We ran PBEsol ΔSCF on r²SCAN+rVV10 geometries on a surface Ir atom (bonded to 9 Ir, and to C and Co of the adsorbate; 0.2 Å above the adsorbate-free surface's top heavy atom) beside intact adsorbed CoCp2 on bare Ir(111) (coverage 0.98 per nm²) (remark: its lab check passed, but had no case like this; partly dissociated, with a bond stretched by over 18%) and found that its Ir 4f7/2 core-electron binding energy (CEBE) from EF on a scale anchored to one measured line is 60.54 eV and its ΔBE(Ir 4f7/2) vs. the substrate peak is -0.27 eV.